gaseous NS, name: nitrogen monosulfide by binary-encounter-Bethe (BEB) theory on Hartree-Fock orbitals with an ωB97M-V threshold (remark: this method missed its lab check) => peak value of the total electron ionisation cross-section Q_ion 4.65 Å²
gaseous Co(tmeda), name: (tetramethylethylenediamine)cobalt by G0W0@ωB97X-D3(BJ)//ωB97X-D3(BJ) (remark: not checked against measurements; a ground state's spin is unsure) => electron binding energy of occupied level 7, numbered downward from the highest with degenerate levels taken together 7.2 eV, electron binding energy of occupied level 8, numbered downward from the highest with degenerate levels taken together 8.0 eV, electron binding energy of occupied level 9, numbered downward from the highest with degenerate levels taken together 9.6 eV, electron binding energy of occupied level 10, numbered downward from the highest with degenerate levels taken together 10.1 eV, electron binding energy of occupied level 11, numbered downward from the highest with degenerate levels taken together 10.2 eV, electron binding energy of occupied level 12, numbered downward from the highest with degenerate levels taken together 10.5 eV
interstitial Ge in amorphous Zr2Al2O7, for q = 0, averaged over cells with only the lowest-energy site of each counted by PBEsol on r2SCAN geometries (remark: not checked against measurements; a learned potential made the glass) => incorporation energy with respect to bulk Ge 2.55 eV, solution energy referenced to the isolated Ge atom -1.60 eV
NNb2 [P-31m, no. 162], vacancy-mediated migration of lanthanum, substituting for Nb, as a complex with a vacant Nb site by optB86b-vdW on r2SCAN geometries (remark: not checked against measurements) => vacancy–solute binding energy, positive for attraction 1.16 eV
heavily tin-doped BP (F-43m, 1.3×10²¹ dopant atoms/cm³ on 3.12% of the boron sites), non-SOC calculation, ordered array of neutral impurities, host at its undoped r2SCAN lattice constants by LAK on r2SCAN geometries (remark: not checked against measurements) => rms electron–impurity matrix element times supercell volume at momentum transfer 0.69 Å⁻¹, 0.04 eV from the band edge 2 eV Å³
free-standing (0001) film of hexagonal La2O3, space group P-3m1, 6 cation layers thick, p(2×2), bare surfaces, 1 Al_La per 53 Å² cell in the top cation layer, hkl on a = 3.9, b = 3.9, c = 6.1 Å by r2SCAN+rVV10 (remark: not checked against measurements; includes a lasting rearrangement of the host) => ECN_av(Al) 4.0, average nearest-neighbor bond length of Al 1.806 Å, mean QTAIM charge of Al 2.46 e, mean change of the bond vectors well away from the dopants 0.03 Å
2H-AlN, scandium–silicon defect pair (Sc(Al)–Si(Al)), charge 0, spin 1/2, about C1 symmetry, nucleus: Si with 4 N at 1.71 to 1.79 Å, part of the defect, 3.18 Å from the atom with the most spin by HSE06 (remark: the isotropic part lacks core polarization) => ²⁹Si Fermi contact term -35.7 MHz, anisotropic ²⁹Si hyperfine constant b (A∥ = a + 2b) -1.77 MHz
gaseous LiF, name: lithium fluoride by binary-encounter-Bethe (BEB) theory on G0W0 levels//ωB97X-D3(BJ) (remark: not checked against measurements) => total ionisation cross section σ_ion for 12 eV electrons 0.0804 Å², total ionisation cross section σ_ion for 15 eV electrons 0.559 Å², total ionisation cross section σ_ion for 20 eV electrons 1.25 Å², total ionisation cross section σ_ion for 30 eV electrons 2.14 Å², total ionisation cross section σ_ion for 50 eV electrons 2.94 Å², total ionisation cross section σ_ion for 70 eV electrons 3.21 Å²
α-cristobalite SiO2(101) with 4.9 single silanols per nm², O atom (in Cl2HO3Si; bonded to 2 O) of the adsorbed product of the step O-SiHCl2* + O3 → O-SiCl2(OOOH)* (earlier: SiHCl3 binds at O-H and loses Cl as HCl), coverage 0.61 per nm² by r2SCAN ΔSCF on r2SCAN+rVV10 geometries (remark: not checked against measurements; the product may have lower forms) => initial-state part of the O 1s shift (relative to O bonded to 2 O in gaseous O3) -4.20 eV
amorphous Si2N2O surface bearing 1.7 NH2 groups, 3.4 OH groups and 3.4 NH groups per square nanometer, etch step (*N)(*O)2Si(NH2) + HCl(g) → (*N)(*O)2SiCl + NH3(g) (HCl replacing NH2), fourfold-coordinated Si, initially 1.63/1.64 Å from its O neighbors and 1.71/1.72 Å from its N neighbors, 1.71 Å bond dissociates, 1.18 nm² simulation cell by HSE06-D3(BJ)//r2SCAN+rVV10 (remark: r2SCAN+rVV10 missed its lab check on barriers; a higher saddle may lie on the way; a proton is already shared or passed in the adsorbed state; its edge-sharing tetrahedra may be unusually reactive; one patch of a glass that a learned potential made; one site of one small amorphous model; the saddle covers only a later part of the step; the surface is metastable, as it has a lower form) => reaction barrier measured from the adsorbed initial state 0.70 eV
Mo [Im-3m, no. 229], platinum impurity atom on the (110) facet, (5 4 -1) vicinal without reconstruction, Pt adatoms on 11.5 Å wide terraces separated by steps running along [1-11], Pt–Pt spacing 8.1 Å parallel to the steps by PBEsol (remark: converged only to about 0.04 eV) => ΔΦ relative to the clean surface -0.09 eV
ferroelectric o-phase (Pca21) HfO2 (001) layer between two grounded Mo (110) contacts, 8 cation planes thick, bcc Mo strained to fit the film, abrupt single-domain model, polarization counted from cubic fluorite, with 1/2 O added and 1/2 H added for each outermost cation at its top interface, polarized away from the top interface, at the interface that the polarization points away from by r2SCAN+rVV10 (remark: not checked against measurements) => surface density of contacts between the film's Hf and the electrode's Mo 19.1 per nm², d_min(Hf_film–Mo_electrode) 3.05 Å, average Hf(film)–Mo(electrode) contact distance 3.52 Å
Mg_5 supported on hydroxylated α-Al2O3 (0001) with 15.3 bridging OH/nm², lowest-energy structure found, unreacted with the surface by r2SCAN+rVV10 (remark: this method missed its lab check) => binding energy per atom relative to isolated adatoms (positive = bound) 0.41 eV, formation energy per atom with respect to bulk metal 0.88 eV, per-atom atomization energy of the supported cluster, to free atoms and the bare surface 0.94 eV, fragmentation energy into adsorbed clusters of 3 and 2 atoms 1.30 eV
zinc-blende InP, carbon–cadmium defect pair (C(P)–Cd(In)), charge -1, spin 1/2, about C3v symmetry, nucleus: In with 4 P at 2.55 to 2.56 Å, 4.68 Å from the atom with the most spin, mean of 3 alike by r2SCAN on HSE06 geometries (remark: the isotropic part lacks core polarization; in a test radical the isotropic part was over 25% off the all-electron value) => A_iso(¹¹⁵In) -16.8 MHz, axial component of the ¹¹⁵In hyperfine tensor, (A∥ − a_iso)/2 -0.54 MHz
amorphous In-Ga-Zn oxide (In:Ga:Zn = 1:1:2), Zn atom (bonded to 4 O at 1.91 to 2.05 Å), defect-free, quenched sample 8 by LAK on r2SCAN geometries (remark: such values missed their lab check; a learned potential made the glass) => ⁶⁷Zn quadrupole coupling constant (C_Q) -22.2 MHz
wurtzite GaN [P63mc], Cd on Ga's site next to Fe on Ga's site, charge 0, spin 2, about C1 symmetry, nucleus: N with 3 Ga at 1.95 to 1.97 Å and 1 Fe at 1.96 Å, 1.96 Å from the atom with the most spin by HSE06 => l = 1 component of the spin population in the atom's PAW sphere 0.099 electrons
reaction Ni(CH2CHCH2)2* → Ni(CH2CHCH2)* + CH2CHCH2* on Ni/Si-terminated NiSi(111) precovered with 2.6 H per nm², 1.16 nm² surface supercell by harmonic transition-state theory on optB88-vdW//rev-vdW-DF2 (remark: the same calculation in rev-vdW-DF2 missed its lab check on clean surfaces' barriers; the layer rearranges into a higher form than its reference, and a lower one may exist; may be too fast, as any rise to the separated fragments isn't counted) => log10 of the forward rate constant in s⁻¹ at 200 °C 6.7, log10 of the forward rate constant in s⁻¹ at 300 °C 7.7, log10 of the forward rate constant in s⁻¹ at 400 °C 8.5, log10 of the reactive sticking probability at 300 °C, assuming no blocking by the layer 0.0
thermal ALD of Pt on Pt(111) using PtF6 and H2, doses: 10 Pa for 2 s then 100 Pa for 10 s, with 5 s purges by a mean-field microkinetic model on r2SCAN+rVV10//rev-vdW-DF2 (worse than guessing on published processes) (remark: this model missed its lab check; no growth of Pt; that may be false, as this functional puts deposition too far uphill) => net Pt loading per cycle at T = 300 °C 0.00 atoms/nm²
amorphous ternary oxide containing gallium and zinc in a mole ratio of 5 to 1, Ga atom (bonded to 4 O; 3.57 Å from the defect) at an O vacancy holding one H (charge +1; as H on metal; the missing O was bonded to 3 Ga and 1 Zn; nearest metals Ga at 1.7 Å, Ga at 2.1 Å, Ga at 2.3 Å, Zn at 2.8 Å and Ga at 3.5 Å) by r2SCAN (remark: such values missed their lab check; a learned potential made the glass) => nuclear quadrupole coupling constant C_Q of ⁷¹Ga -14.0 MHz, EFG tensor asymmetry 0.59
clean Si0.5Ge0.5(100)-p(2×2) with buckled dimers, C atom (bonded to H and 2 C, and to Si of the surface) of intact adsorbed Ru(EtCp)2, adsorption density 0.82 nm⁻² by r2SCAN on r2SCAN+rVV10 geometries (remark: one random arrangement of the alloy; partly dissociated, with a bond stretched by over 18%) => Bader atomic charge q(C) in the electronic ground state -0.63 e, Bader charge on C in the core-hole state, including the charge of the hole -1.37 e, ΔN_Bader of the adsorbate (core-hole state minus ground state, overestimates charge transfer) 0.32
CdI2-type HfS2, interstitial iron by r2SCAN+rVV10 with HSE06 band edges (remark: a lower state may be missing) => ZPL position for hole capture by a center of charge +1 1.13 eV, lattice relaxation energy for hole capture by the +1 charge state 0.28 eV, 300 K emission peak width (FWHM) for capture of a VBM hole by the +1 charge state 0.28 eV
Al3As4In [P-43m, no. 215], bismuth substituting for aluminum, ordered alloy, elemental reference states for all atomic chemical potentials by r2SCAN with HSE06 band edges (remark: not checked against measurements) => energy of defect formation with the Fermi level at the gap centre 2.59 eV, equilibrium charge state for a mid-gap Fermi level 0.00 e
missing indium atom near the interface of In0.5Ga0.5As coherently grown on InP(001), 6.7 Å into the InP from interface 1, at a site bonded to 4 P, Fermi level at the VBM of In0.5Ga0.5As, against tetragonal In by HISS (remark: one site in one model; the defect moves or rebonds away from this site; a hybrid's energy for a metal is a doubtful reference; not checked against measurements) => formation energy for a defect charge of +3 3.45 eV, formation energy for a defect charge of +2 3.85 eV, formation energy for a defect charge of +1 3.56 eV, formation energy for a defect charge of 0 4.61 eV
Al3Ru2 [I4/mmm, no. 139], interstitial argon diffusion by r2SCAN (remark: not checked against measurements; the small cell strains the interstitial, raising its energy; the small cell strains the saddle, raising its energy; a lower path may have been missed) => migration barrier for 3D diffusion without ZPE correction 2.01 eV, zero-point-corrected energy barrier to three-dimensional migration 2.00 eV